Calculated properties

We ran PBEsol ΔSCF on r²SCAN+rVV10 geometries on a C atom (bonded to 2 H, O and C; one of 3 alike) of intact adsorbed (3-aminopropyl)triethoxysilane on pristine Cu(111) (adsorbate coverage of 0.67 per nm²) (remark: its lab check passed, but had no case like this) and found that its C 1s BE (vs. EF, one-point calibration to experiment) is 286.07 eV.

When gaseous Ni(SiCl3)Cl is calculated with ωB97X-D3(BJ), the dipole moment is 3.25 D.

We ran rev-vdW-DF2 on O loss from MoOCl₄* to give MoCl₄* and O* on the Si-terminated (110) facet of Mo₃Si already carrying 7.4 Cl adatoms per nm² (supercell area of 1.35 nm²) (remark: this method missed its lab check on clean surfaces' barriers; the layer rearranges into a higher form than its reference, and a lower one may exist; any barrier to entering the layer is left out) and found that its Ea,app (from the gas-phase reactant) is 0.10 eV.

We ran HSE06 on a ruthenium substitutional on lead in rock-salt PbS and found that its distance between Ru and its nearest neighbor S in the +1 charge state is 2.45 Å, its displacement of Ru from the lattice site in charge state +1 is 0.03 Å, its distance between Ru and its nearest neighbor S in the 0 charge state is 2.46 Å and its displacement of Ru from the lattice site in charge state 0 is 0.03 Å.